{"compound": "GaP (F-43m) with C on 6.25% of the P sites (1.5×10²¹ cm⁻³)", "system": "periodic array of neutral dopants, at the undoped r2SCAN lattice, no spin-orbit coupling", "method": "r2SCAN meta-GGA", "remark": "not checked against measurements", "Fermi velocity relative to that of the undoped band, corrected for supercell zone folding": 0.96, "unfolded spectral weight at the Fermi wave vector k_F [%]": 98, "projection of the band onto C atoms at the Fermi surface [%]": 3.8, "pre-doping band weight on the replaced atom at E_F [%]": 4.5}
{"compound": "Mn-doped InGaZnO4 (R3m, 11.1% of Zn sites substituted, 1.4×10²¹ cm⁻³)", "system": "crystal with Ga and Zn in separate layers, periodic array of neutral dopants, at the undoped r2SCAN lattice, no spin-orbit coupling", "method": "LAK on r2SCAN geometries", "remark": "not checked against measurements", "zone-folding-corrected conduction-band group velocity relative to the undoped band's, at the Fermi level that one electron per dopant would give": 0.99, "unfolded conduction band (CB) weight at the Fermi level for an electron density equal to the dopant density [%]": 99, "site-projected CB weight on Mn (at the filling level for 1 electron/dopant) [%]": 0.8, "wavefunction weight of the undoped conduction band on the replaced atom, at the nominal Fermi level for one electron per impurity atom [%]": 0.9}
{"compound": "F-43m InSb containing 4.5×10²⁰ cm⁻³ of S_Sb defects (3.12% of Sb sites)", "system": "periodic array of neutral dopants, at the undoped r2SCAN+rVV10 lattice, no spin-orbit coupling", "method": "LAK on r2SCAN geometries", "remark": "not checked against measurements", "Fermi velocity relative to that of the undoped band, corrected for supercell zone folding": 0.98, "unfolded spectral weight at the Fermi wave vector k_F [%]": 90, "projection of the band onto S atoms at the Fermi surface [%]": 3.7, "pre-doping band weight on the replaced atom at E_F [%]": 1.5}
{"compound": "heavily selenium-doped 4H-SiC (P6_3mc) with 1.56% silicon-site substitution (7.6×10²⁰ cm⁻³)", "system": "periodic array of neutral dopants, site beside 4 C (quasi-cubic), at the undoped r2SCAN lattice, site symmetry 3m, no spin-orbit coupling", "method": "LAK on r2SCAN geometries", "remark": "not checked against measurements; another form is close in energy, and other methods may prefer it", "zone-folding-corrected conduction-band group velocity relative to the undoped band's, at the Fermi level that one electron per dopant would give": 0.78, "unfolded conduction band (CB) weight at the Fermi level for an electron density equal to the dopant density [%]": 76, "site-projected CB weight on Se (at the filling level for 1 electron/dopant) [%]": 17, "wavefunction weight of the undoped conduction band on the replaced atom, at the nominal Fermi level for one electron per impurity atom [%]": 1.0}
{"compound": "In2O3 (Ia-3) doped with manganese to 9.5×10²⁰ cm⁻³ (3.12% of the indium sites)", "system": "periodic array of neutral dopants, site beside 6 O, at the undoped r2SCAN lattice, site symmetry 2, no spin-orbit coupling", "method": "TASK on r2SCAN geometries", "remark": "not checked against measurements; another form is close in energy, and other methods may prefer it", "zone-folding-corrected conduction-band group velocity relative to the undoped band's, at the Fermi level that one electron per dopant would give": 0.98, "unfolded conduction band (CB) weight at the Fermi level for an electron density equal to the dopant density [%]": 98, "site-projected CB weight on Mn (at the filling level for 1 electron/dopant) [%]": 0.6, "wavefunction weight of the undoped conduction band on the replaced atom, at the nominal Fermi level for one electron per impurity atom [%]": 1.7}
{"compound": "C-doped BP (F-43m, 3.12% of P sites substituted, 1.3×10²¹ cm⁻³)", "system": "periodic array of neutral dopants, at the undoped r2SCAN lattice, no spin-orbit coupling", "method": "LAK on r2SCAN geometries", "remark": "not checked against measurements", "Fermi velocity relative to that of the undoped band, corrected for supercell zone folding": 0.99, "unfolded spectral weight at the Fermi wave vector k_F [%]": 98, "projection of the band onto C atoms at the Fermi surface [%]": 2.4, "pre-doping band weight on the replaced atom at E_F [%]": 1.8}
{"compound": "Cd-substituted GaAlAs2 (P-4m2, 12.5% of the Al sublattice, dopant concentration 1.4×10²¹ cm⁻³)", "system": "ordered alloy, periodic array of neutral dopants, at the undoped r2SCAN lattice, no spin-orbit coupling", "method": "LAK on r2SCAN geometries", "remark": "not checked against measurements; the mass is rough, as the band is strongly mixed", "Fermi velocity relative to that of the undoped band, corrected for supercell zone folding": 0.95}
{"compound": "heavily oxygen-doped 4H-SiC (P6_3mc) with 1.56% carbon-site substitution (7.6×10²⁰ cm⁻³)", "system": "periodic array of neutral dopants, site beside 4 Si (quasi-cubic), at the undoped r2SCAN lattice, site symmetry m, no spin-orbit coupling", "method": "LAK on r2SCAN geometries", "remark": "not checked against measurements; another form is close in energy, and other methods may prefer it", "zone-folding-corrected conduction-band group velocity relative to the undoped band's, at the Fermi level that one electron per dopant would give": 0.99, "unfolded conduction band (CB) weight at the Fermi level for an electron density equal to the dopant density [%]": 73, "site-projected CB weight on O (at the filling level for 1 electron/dopant) [%]": 0.5, "wavefunction weight of the undoped conduction band on the replaced atom, at the nominal Fermi level for one electron per impurity atom [%]": 0.7}
{"compound": "Cd-doped 4H-SiC (P6₃mc, 3.0×10²¹ cm⁻³, 6.25% of Si sites substituted)", "system": "periodic array of neutral dopants, site beside 4 C (hexagonal), at the undoped r2SCAN lattice, site symmetry 3m, no spin-orbit coupling", "method": "LAK on r2SCAN geometries", "remark": "not checked against measurements; another form is close in energy, and other methods may prefer it", "normalized valence-band group velocity (to the undoped band), corrected for dopant-superlattice folding, at the one-hole-per-dopant level": 0.75, "spectral weight retained by the unfolded valence band at the level one hole per dopant would reach [%]": 60, "valence-band weight on Cd at the depth one hole per dopant would empty the band to [%]": 1.0, "pristine-crystal projected weight of the VB on the substituted atom at the level one hole per dopant would reach [%]": 1.8}
{"compound": "V-doped ZnO (P63mc, 1.39% of Zn sites substituted, 5.9×10²⁰ cm⁻³)", "system": "periodic array of neutral dopants, at the undoped r2SCAN lattice, no spin-orbit coupling", "method": "TASK on r2SCAN geometries", "remark": "not checked against measurements", "Fermi velocity relative to that of the undoped band, corrected for supercell zone folding": 0.97, "unfolded spectral weight at the Fermi wave vector k_F [%]": 96, "projection of the band onto V atoms at the Fermi surface [%]": 2.4, "pre-doping band weight on the replaced atom at E_F [%]": 0.7}
{"compound": "wz-CdSe (P6_3mc) with 1.39% Al substitution on the Cd sublattice, 2.4×10²⁰ cm⁻³", "system": "periodic array of neutral dopants, at the undoped r2SCAN+rVV10 lattice, no spin-orbit coupling", "method": "TASK on r2SCAN geometries", "remark": "not checked against measurements", "Fermi velocity relative to that of the undoped band, corrected for supercell zone folding": 1, "unfolded spectral weight at the Fermi wave vector k_F [%]": 99, "projection of the band onto Al atoms at the Fermi surface [%]": 0.5, "pre-doping band weight on the replaced atom at E_F [%]": 0.7}
{"compound": "F-43m SiGe containing 7.3×10²⁰ cm⁻³ of Be_Si defects (3.12% of Si sites)", "system": "ordered alloy, periodic array of neutral dopants, at the undoped r2SCAN lattice, no spin-orbit coupling", "method": "r2SCAN meta-GGA", "remark": "not checked against measurements", "Fermi velocity relative to that of the undoped band, corrected for supercell zone folding": 0.99, "unfolded spectral weight at the Fermi wave vector k_F [%]": 83, "projection of the band onto Be atoms at the Fermi surface [%]": 4.4, "pre-doping band weight on the replaced atom at E_F [%]": 1.3}
{"compound": "MgZnO2:Mo (Pmc2₁, No. 26) with Mo substituting for 3.12% of the Zn (6.6×10²⁰ cm⁻³)", "system": "ordered alloy, periodic array of neutral dopants, at the undoped r2SCAN lattice, site symmetry 1, no spin-orbit coupling", "method": "r2SCAN meta-GGA", "remark": "not checked against measurements; another form is close in energy, and other methods may prefer it", "Fermi velocity relative to that of the undoped band, corrected for supercell zone folding": 0.94, "unfolded spectral weight at the Fermi wave vector k_F [%]": 93, "projection of the band onto Mo atoms at the Fermi surface [%]": 4.7, "pre-doping band weight on the replaced atom at E_F [%]": 1.0}
{"compound": "BAs (F-43m) with Mg on 6.25% of the B sites (2.3×10²¹ cm⁻³)", "system": "periodic array of neutral dopants, at the undoped r2SCAN lattice, no spin-orbit coupling", "method": "r2SCAN meta-GGA", "remark": "not checked against measurements; the mass is rough, as the band is strongly mixed", "Fermi velocity relative to that of the undoped band, corrected for supercell zone folding": 0.87}
{"compound": "cubic BN (F-43m) with O on 6.25% of the N sites (5.3×10²¹ cm⁻³)", "system": "periodic array of neutral dopants, at the undoped r2SCAN lattice, no spin-orbit coupling", "method": "TASK on r2SCAN geometries", "remark": "not checked against measurements; the mass is rough, as the band is strongly mixed", "Fermi velocity relative to that of the undoped band, corrected for supercell zone folding": 1.01}
{"compound": "Si-doped InN (P63mc, 2.78% of In sites substituted, 8.9×10²⁰ cm⁻³)", "system": "periodic array of neutral dopants, at the undoped r2SCAN lattice, no spin-orbit coupling", "method": "TASK on r2SCAN geometries", "remark": "not checked against measurements", "Fermi velocity relative to that of the undoped band, corrected for supercell zone folding": 0.99, "unfolded spectral weight at the Fermi wave vector k_F [%]": 96, "projection of the band onto Si atoms at the Fermi surface [%]": 0.7, "pre-doping band weight on the replaced atom at E_F [%]": 1.1}
{"compound": "rutile-phase GeO2 (space group P42/mnm) with 2.08% of the O atoms replaced by Cl (1.5×10²¹ cm⁻³)", "system": "periodic array of neutral dopants, at the undoped r2SCAN lattice, no spin-orbit coupling", "method": "LAK on r2SCAN geometries", "remark": "not checked against measurements", "Fermi velocity relative to that of the undoped band, corrected for supercell zone folding": 0.99, "unfolded spectral weight at the Fermi wave vector k_F [%]": 93, "projection of the band onto Cl atoms at the Fermi surface [%]": 2.0, "pre-doping band weight on the replaced atom at E_F [%]": 0.9}
{"compound": "2H-phase WSe2 (P63/mmc) with 4.17% Mo-for-W substitution (dopant concentration 6.7×10²⁰ cm⁻³)", "system": "bulk layered crystal, periodic array of neutral dopants, at the undoped r2SCAN+rVV10 lattice, no spin-orbit coupling", "method": "r2SCAN on r2SCAN+rVV10 geometries", "remark": "not checked against measurements", "zone-folding-corrected conduction-band group velocity relative to the undoped band's, at the Fermi level that one electron per dopant would give": 0.97, "unfolded conduction band (CB) weight at the Fermi level for an electron density equal to the dopant density [%]": 97, "site-projected CB weight on Mo (at the filling level for 1 electron/dopant) [%]": 8.0, "wavefunction weight of the undoped conduction band on the replaced atom, at the nominal Fermi level for one electron per impurity atom [%]": 3.2}
{"compound": "GaAlAs2 (P-4m2) with a substitutional C concentration of 3.4×10²⁰/cm³ (3.12% of Al lattice sites)", "system": "ordered alloy, periodic array of neutral dopants, at the undoped r2SCAN lattice, no spin-orbit coupling", "method": "LAK on r2SCAN geometries", "remark": "not checked against measurements", "zone-folding-corrected conduction-band group velocity relative to the undoped band's, at the Fermi level that one electron per dopant would give": 0.87, "unfolded conduction band (CB) weight at the Fermi level for an electron density equal to the dopant density [%]": 77, "site-projected CB weight on C (at the filling level for 1 electron/dopant) [%]": 4.7, "wavefunction weight of the undoped conduction band on the replaced atom, at the nominal Fermi level for one electron per impurity atom [%]": 0.4}
{"compound": "Zn2SnO4 (P4122) with 6.25% of the Zn sites occupied by In (1.5×10²¹ cm⁻³)", "system": "periodic array of neutral dopants, site beside 6 O, at the undoped r2SCAN lattice, site symmetry 2, no spin-orbit coupling", "method": "r2SCAN meta-GGA", "remark": "not checked against measurements; another form is close in energy, and other methods may prefer it", "Fermi velocity relative to that of the undoped band, corrected for supercell zone folding": 1, "unfolded spectral weight at the Fermi wave vector k_F [%]": 99, "projection of the band onto In atoms at the Fermi surface [%]": 3.5, "pre-doping band weight on the replaced atom at E_F [%]": 1.1}
{"compound": "substitutionally N-doped HfS2 (P-3m1, 5.56% of S sites, 1.7×10²¹ cm⁻³)", "system": "bulk layered crystal, periodic array of neutral dopants, at the undoped r2SCAN+rVV10 lattice, no spin-orbit coupling", "method": "TASK on r2SCAN+rVV10 geometries", "remark": "not checked against measurements", "Fermi velocity relative to that of the undoped band, corrected for supercell zone folding": 0.86, "unfolded spectral weight at the Fermi wave vector k_F [%]": 91, "projection of the band onto N atoms at the Fermi surface [%]": 2.1, "pre-doping band weight on the replaced atom at E_F [%]": 5.1}
{"compound": "oxygen-doped c-BN (F-43m) (O on 3.12% of N sites, 2.7×10²¹ O atoms per cm³)", "system": "periodic array of neutral dopants, at the undoped r2SCAN lattice, no spin-orbit coupling", "method": "LAK on r2SCAN geometries", "remark": "not checked against measurements; the mass is rough, as the band is strongly mixed", "Fermi velocity relative to that of the undoped band, corrected for supercell zone folding": 0.96}
{"compound": "4H-SiC (P63mc) with S on 1.56% of the Si sites (7.6×10²⁰ cm⁻³)", "system": "periodic array of neutral dopants, site beside 4 C (hexagonal), at the undoped r2SCAN lattice, site symmetry m, no spin-orbit coupling", "method": "LAK on r2SCAN geometries", "remark": "not checked against measurements; another form is close in energy, and other methods may prefer it", "zone-folding-corrected conduction-band group velocity relative to the undoped band's, at the Fermi level that one electron per dopant would give": 1.03, "unfolded conduction band (CB) weight at the Fermi level for an electron density equal to the dopant density [%]": 78, "site-projected CB weight on S (at the filling level for 1 electron/dopant) [%]": 2.5, "wavefunction weight of the undoped conduction band on the replaced atom, at the nominal Fermi level for one electron per impurity atom [%]": 1.2}
{"compound": "rutile-phase GeO2 (space group P42/mnm) with 2.08% of the O atoms replaced by H (1.5×10²¹ cm⁻³)", "system": "periodic array of neutral dopants, at the undoped r2SCAN lattice, no spin-orbit coupling", "method": "r2SCAN meta-GGA", "remark": "not checked against measurements; the mass is rough, as the band is strongly mixed", "Fermi velocity relative to that of the undoped band, corrected for supercell zone folding": 0.63}
{"compound": "heavily titanium-doped ZnO (P63mc, 6.25% of the zinc replaced, 2.6×10²¹ dopant atoms/cm³)", "system": "periodic array of neutral dopants, at the undoped r2SCAN lattice, site symmetry m, no spin-orbit coupling", "method": "HSE06 on r2SCAN geometries", "remark": "not checked against measurements; another form is close in energy, and other methods may prefer it", "Fermi velocity relative to that of the undoped band, corrected for supercell zone folding": 1.01, "unfolded spectral weight at the Fermi wave vector k_F [%]": 94, "projection of the band onto Ti atoms at the Fermi surface [%]": 3.5, "pre-doping band weight on the replaced atom at E_F [%]": 2.7}
{"compound": "InP (F-43m) with F on 3.12% of the P sites (6.1×10²⁰ cm⁻³)", "system": "periodic array of neutral dopants, at the undoped r2SCAN+rVV10 lattice, site symmetry mm2, no spin-orbit coupling", "method": "TASK on r2SCAN geometries", "remark": "not checked against measurements; another form is close in energy, and other methods may prefer it", "zone-folding-corrected conduction-band group velocity relative to the undoped band's, at the Fermi level that one electron per dopant would give": 1.01, "unfolded conduction band (CB) weight at the Fermi level for an electron density equal to the dopant density [%]": 84, "site-projected CB weight on F (at the filling level for 1 electron/dopant) [%]": 0.5, "wavefunction weight of the undoped conduction band on the replaced atom, at the nominal Fermi level for one electron per impurity atom [%]": 1.4}
{"compound": "F-43m InP containing 6.1×10²⁰ cm⁻³ of Sb_P defects (3.12% of P sites)", "system": "periodic array of neutral dopants, at the undoped r2SCAN+rVV10 lattice, no spin-orbit coupling", "method": "TASK on r2SCAN geometries", "remark": "not checked against measurements", "zone-folding-corrected conduction-band group velocity relative to the undoped band's, at the Fermi level that one electron per dopant would give": 1, "unfolded conduction band (CB) weight at the Fermi level for an electron density equal to the dopant density [%]": 97, "site-projected CB weight on Sb (at the filling level for 1 electron/dopant) [%]": 1.0, "wavefunction weight of the undoped conduction band on the replaced atom, at the nominal Fermi level for one electron per impurity atom [%]": 1.4}